PET-OMat-S (machine-learned potential) predicts that Sn5GeSi4 (#44) (remark: without LO-TO splitting) has a highest optical phonon frequency at Γ of 359 cm^-1. r2SCAN gives β-NiAl (+4.5% biaxial strain in the (111) plane) a density of states within about 0.2 eV of the Fermi energy of 0.428 states/eV per atom, an average band velocity magnitude at EF of 7.171 10⁵ m/s, a strain energy Es of 53.10 meV atom⁻¹ and a mean in-plane stress σ∥ (positive = tensile) of 15.09 GPa. PBEsol predicts that LiBiHf2O6 (R3) has a lattice constant a of 5.578 angstrom, a lattice constant c of 14.21 angstrom, a volumetric mass density of 8.706 g/cm3 and a nearest-neighbor distance averaged over all atoms of 2.078 angstrom. PBE gives SnO2 (P3221) a bulk elastic modulus of 17 GPa. Measurements on SnO2 (P42/mnm) find a bulk modulus of 212.3 GPa (adiabatic).